Simulation summary

Q: What does transition-state theory on r2SCAN+rVV10 give for the reaction C2H5O* → C2H5* + O* at a full inhibitor layer of ethanol (bound by EtOH → C2H5O* + H*; 5.1 per nm²) on clean (001) surface of C54-TiSi$_2$ (supercell area of 1.57 nm²) (remark: this method missed its lab check on layers' densities and losses; a lower path may exist; other bonds change too; the slab has a lower form; with estimated vibrations)?
A: The forward Arrhenius parameter lg(A/s⁻¹) at 250 °C is 13.7 and the log10 of the first-order rate constant of the forward reaction in s⁻¹ at 250 °C is -1.9.